Simulation summary

## FeCoPt6Cu8 (P-1)
WC results
net magnetic moment: 0.3 μB per atom